| compound | space group | method | formation energy per atom [eV per atom] | measured |
|---|---|---|---|---|
| orthorhombic CsYCdSe3 | Cmcm | r²SCAN+rVV10 | -1.61 | - |
| Cs8Au8OsI15Br8 | Cm | r²SCAN+rVV10 | -0.77 | - |
| monoclinic Pb16ZrTi7O32 | Cm | r²SCANh | -2.07 | - |
| trigonal Nb2N (diniobium nitride) | P-3m1 | r²SCAN | -0.92 | Nb2N (phase not stated): formation enthalpy -0.866 eV/atom (298 K) |
| grattarolaite (Fe3O3(PO4)) | R3m | HSE06 | -1.97 | - |
| tetragonal MnIrO4 | I41md | r²SCANh | -1.40 | - |
| tetragonal NaMn4N4 | I4/m | r²SCAN | -0.52 | - |
| Ba2YCoO5 | P21/c | HSE06 | -2.65 | - |
| orthorhombic SrMg2Pd | Cmcm | r²SCAN | -0.45 | - |
| tetragonal PbBiSe2F | P4/nmm | r²SCAN+rVV10 | -1.11 | - |
| orthorhombic Ru2Sn | Pnma | r²SCAN | 0.15 | - |
| AgMg2AlSe4 | Pmn21 | r²SCAN | -1.11 | - |